Simulation summary

## Ba3Sc2WO9 (P-3m1), neutral O vacancy (next to 1 W), 30-atom cell
DSH results
calculated widest gap near the Fermi level: 2.435 eV
calculated gap between filled and empty levels: 1.593 eV
net spin moment of the cell: 0.000 μB
largest spin moment on one atom: 0.315 μB

## MoAs (P-6m2), (11-20) surface, 5.0 Å film
PBEsol+DMFT results
largest lasting moment of a d shell in the paramagnet: 0.136 μB
largest instantaneous moment of a d shell: 1.775 μB
mass enhancement of the quasiparticles: 1.127

## trirutile zinc tantalate, S replacing O (site 1 of 2), 2.08% S
DFT-HSE06 results
lattice constant a: 4.764 Å
lattice constant c: 9.253 Å
mean distance from the doped site to its 3 nearest neighbours: 2.334 Å
change in volume per atom: 1.530 %

## Fe2Co (P-6m2), (11-20) surface, 3.6 Å film
DFT-HSE06 results
largest spin moment on one atom: 3.319 μB

## 2H-SnS2 (P-3m1), Ru substituting for Sn, 1 in 9
rVV10 results
net spin moment of the cell: 1.918 μB
largest spin moment on one atom: 0.806 μB

## (110) Zr8Sn surface (I4/mmm), 13.6 Å film
DFT-r2SCAN results
mean distance to the nearest neighbour: 3.091 Å
distance between the film's outermost nuclei: 11.26 Å
shortest distance between two atoms: 3.045 Å

## ZrNi12 (C2/m), Au replacing Ni (12-fold site), 1 in 24
DFT-r2SCAN results
lattice constant a: 9.287 Å
lattice constant b: 8.146 Å
lattice constant c: 4.660 Å
mean distance from the doped site to its 12 nearest neighbours: 2.644 Å
change in volume per atom: 2.745 %

## TiNb2 (I4/mmm), Ta substituting for Ti, 1 in 9
DFT-PBEsol results
substitution energy: -0.11 eV

## MnZrS3 (P2_1/m)
DFT-r2SCAN results
largest spin moment on one atom: 4.367 μB

## V3Mn2Al2 (R-3m)
PET-OMat-S (machine-learned potential) results
lowest optical phonon at the zone centre (negative if imaginary): 185.2 cm⁻¹

## Ta10Nb (C2/m)
SG4 results
density of states within about 0.4 eV of the Fermi level: 1.338 states/eV per atom

## TaNb3Sn8 (P422)
DFT-r2SCAN results
energy of formation: -0.05 eV per atom

## Mg2RuAl (Cmcm)
DFT-r2SCAN results
density of states within about 0.4 eV of the Fermi level: 0.502 states/eV per atom

## Ti2MoAl5 (P4/mmm), neutral Ti-on-Al antisite (next to 8 Al and 4 Mo), 32-atom cell
TM results
density of states within about 0.4 eV of the Fermi level: 0.689 states/eV per atom

## HfZrS2Te2 (Cm), two-dimensional structure, 1 layer
rVV10 results
density of states within about 0.2 eV of the Fermi level: 0.157 states/eV per atom

## Y5Ir2Pb (Fmmm)
DFT-PBEsol results
density of states within about 0.4 eV of the Fermi level: 0.941 states/eV per atom

## Pb2CdS3 (Immm)
DFT-HSE06 results
remark: doubtful
mean electron mass: 0.21 electron masses

## SnPb5SeTe2S3 (Pm)
r2SCAN-L results
remark: doubtful: it includes the strain energy of another functional's geometry
energy of mixing from SnPb5SeTe5 and SnPb5SeS5 in the Pm structure: 41.47 meV/atom

## wurtzite CdTe (P63mc), Sn substituting for Te, 1 in 18
r2SCAN+rVV10 results
substitution energy: 2.94 eV

## Hf4Zr2C3O2 (C2)
DFT-r2SCAN results
density: 10.88 g/cm³
mean distance to the nearest neighbour: 2.255 Å
lattice constant a: 5.670 Å
lattice constant b: 9.796 Å
lattice constant c: 5.634 Å
β of the conventional cell: 109.8 °

## dichromium carbide (Cr2C) (R-3m), (11-20) slab, 6.9 Å film
PET-OMat-S (machine-learned potential) results
surface energy: 3.12 J/m²

## Mg2Cd4SSe5 (P1)
PBEsol+D3(BJ) results
mean electron mass: 0.13 electron masses

## AuAg4, (110)-oriented film, about 9 Å thick ({210} on the underlying cubic axes), with In for the outermost Ag
BEEF-vdW results
remark: doubtful
density of states within about 0.2 eV of the Fermi level: 0.334 states/eV per atom

## TaZn2Ga4 (I4/mmm), Sn replacing Ga, 1 in 16
DFT-PBEsol results
density of states within about 0.4 eV of the Fermi level: 0.380 states/eV per atom